Ruddlesden-Popper Sr5Ti4O13 with 1 Al for Ti and 1 Nb for Ti in 2 formula units (lowest arrangement found, stress-free, space group C2) was studied in r2SCAN+rVV10 (remark: not checked against measurements), where its mean bond length of Sr equals 2.713 Å, its shortest bond of Sr equals 2.472 Å, its effective coordination number of Sr equals 10.6, its largest displacement of Sr from its ideal site equals 0.04 Å, its mean bond length of Ti equals 1.949 Å and its shortest bond of Ti equals 1.888 Å.
Within r2SCAN+rVV10, Bi/Na-substituted SrTiO$_3$ in the perovskite structure (1 Sr-site Bi and 1 Sr-site Na per 8 f.u.) (lowest arrangement found, stress-free, space group P1) (remark: not checked against measurements; functionals give different space groups) is found to have a mean bond length of Sr of 2.707 Å, a shortest bond of Sr of 2.537 Å, an effective coordination number of Sr of 10.9, a largest displacement of Sr from its ideal site of 0.21 Å, a mean bond length of Na of 2.710 Å and a shortest bond of Na of 2.516 Å.
wurtzite-structure AlN containing 8.33 at.% strontium and 8.33 at.% silicon relative to total cations (stress-free, one quasi-random Al40Sr4Si4N48 cell) was studied in r2SCAN+rVV10, where its mean bond length of Sr equals 2.344 Å.
Ruddlesden-Popper Sr5Ti4O13 with 2 Sn for Ti in 2 formula units (lowest arrangement found, stress-free, space group Aea2) was studied in r2SCAN+rVV10 (remark: not checked against measurements; its symmetry isn't settled), where its mean bond length of Sr equals 2.704 Å, its shortest bond of Sr equals 2.468 Å, its effective coordination number of Sr equals 10.0, its largest displacement of Sr from its ideal site equals 0.15 Å, its mean bond length of Ti equals 1.957 Å and its shortest bond of Ti equals 1.937 Å.